RbCoO2 (space group P4/nmm) by r2SCAN+U+rVV10 -> net moment 0.00 μB per atom
Tl2PoSe4 (space group Pmc2_1) by r2SCAN+rVV10 -> net moment 0.00 μB per atom